When La2TiIr4Si3 (P-4m2, no. 115) is calculated with r²SCAN, the absorption cross section per unit volume of a small sphere in water from 400 to 700 nm is 11 μm²/μm³ and the absorption cross section per unit volume of a small sphere in water from 700 to 1350 nm is 5.8 μm²/μm³.
When CuPO4 (Cc, no. 9) is calculated with HSE06, the calculated minimum direct band gap is 2.49 eV and the calculated fundamental gap including spin–orbit effects is 2.14 eV.
We ran r2SCAN+SOC on Co2RhPt3 (Cmmm, no. 65) and found that its MAE/V is 5.34 MJ/m³, its E_MAE is 1.4 meV per magnetic atom, its anisotropy field is 15 T, its dimensionless magnetic hardness (κ) is 2.88, its theoretical (BH)_max is 161 kJ/m³ and its spin-only magnetisation is 0.90 T.
When ErAs (Fm-3m) is calculated with r²SCAN, the per-atom electron population of the occupied Er(5d) states is 2.0, the per-atom electron population of the occupied As(4s) states is 1.5, the normalized first moment of the occupied As 4s projected density of states about EF is -10.48 eV, the per-atom electron population of the occupied As(4p) states is 4.0 and the normalized first moment of the occupied As 4p projected density of states about EF is -2.39 eV.